Computed values

1. Sr2NiNbO6 [I4/m]: DFT-r2SCAN ωp,mid/ωp,max (principal values) 1, total solar absorptance of a smooth, flat surface 82 %, visible light transmission (VLT) at 10 nm film thickness 84 %, plasmonic figure of merit −ε′/ε″ at 633 nm 0.00, R(633 nm) 14 %, absolute reflectance anisotropy between polarizations at 633 nm 1 points
2. TiTa2C3 [P-3m1]: DFT-r2SCAN ωp,mid/ωp,max (principal values) 0.97, total solar absorptance of a smooth, flat surface 42 %, visible light transmission (VLT) at 10 nm film thickness 50 %, plasmonic figure of merit −ε′/ε″ at 633 nm 0.19, R(633 nm) 43 %, absolute reflectance anisotropy between polarizations at 633 nm 2 points
3. PbTaS2 [P-6m2]: DFT-r2SCAN ωp,mid/ωp,max (principal values) 1, total solar absorptance of a smooth, flat surface 54 %, visible light transmission (VLT) at 200 nm film thickness 0.00 %, plasmonic figure of merit −ε′/ε″ at 555 nm 0.00, R(555 nm) 42 %, absolute reflectance anisotropy between polarizations at 555 nm 9 points
4. monoclinic Cr3Se4 [C2/m]: DFT-r2SCAN ωp,mid/ωp,max (principal values) 0.88, total solar absorptance of a smooth, flat surface 65 %, visible light transmission (VLT) at 10 nm film thickness 55 %, plasmonic figure of merit −ε′/ε″ at 633 nm 0.00, R(633 nm) 28 %, absolute reflectance anisotropy between polarizations at 633 nm 6 points
5. Zr6CN2 [P42/mnm]: DFT-r2SCAN ωp,mid/ωp,max (principal values) 0.80, total solar absorptance of a smooth, flat surface 50 %, visible light transmission (VLT) at 10 nm film thickness 35 %, plasmonic figure of merit −ε′/ε″ at 633 nm 0.00, R(633 nm) 45 %, absolute reflectance anisotropy between polarizations at 633 nm 11 points
6. Co7Ni3 [Amm2]: DFT-r2SCAN ωp,mid/ωp,max (principal values) 0.99, total solar absorptance of a smooth, flat surface 29 %, visible light transmission (VLT) at 10 nm film thickness 21.7 %, plasmonic figure of merit −ε′/ε″ at 555 nm 0.35, R(555 nm) 60 %, absolute reflectance anisotropy between polarizations at 555 nm 0 points
7. Nb5S2 [I4/mmm]: DFT-r2SCAN ωp,mid/ωp,max (principal values) 1, total solar absorptance of a smooth, flat surface 38 %, visible light transmission (VLT) at 10 nm film thickness 21 %, plasmonic figure of merit −ε′/ε″ at 633 nm 0.16, R(633 nm) 59 %, absolute reflectance anisotropy between polarizations at 633 nm 9 points
8. Lu3Cu4Si4 [Immm]: DFT-r2SCAN ωp,mid/ωp,max (principal values) 0.75, total solar absorptance of a smooth, flat surface 50 %, visible light transmission (VLT) at 10 nm film thickness 24 %, plasmonic figure of merit −ε′/ε″ at 633 nm 0.00, R(633 nm) 50 %, absolute reflectance anisotropy between polarizations at 633 nm 3 points
9. HfSiS [P4/nmm]: DFT-r2SCAN ωp,mid/ωp,max (principal values) 1, total solar absorptance of a smooth, flat surface 54 %, visible light transmission (VLT) at 200 nm film thickness 0.00 %, plasmonic figure of merit −ε′/ε″ at 555 nm 0.00, R(555 nm) 43 %, absolute reflectance anisotropy between polarizations at 555 nm 2 points
10. Sc2TiIr5B2 [P4/mbm]: r2SCAN+rVV10 ωp,mid/ωp,max (principal values) 0.15, total solar absorptance of a smooth, flat surface 47 %, visible light transmission (VLT) at 10 nm film thickness 19 %, plasmonic figure of merit −ε′/ε″ at 633 nm 0.00, R(633 nm) 50 %, absolute reflectance anisotropy between polarizations at 633 nm 4 points
11. Hf4Se [I-42d]: DFT-r2SCAN (remark: only rough, in a semimetal) ωp,mid/ωp,max (principal values) 0.66
12. Er4UC4 [I4/m]: DFT-r2SCAN ωp,mid/ωp,max (principal values) 0.44, total solar absorptance of a smooth, flat surface 58 %, visible light transmission (VLT) at 200 nm film thickness 0.00 %, plasmonic figure of merit −ε′/ε″ at 555 nm 0.00, R(555 nm) 38 %, absolute reflectance anisotropy between polarizations at 555 nm 3 points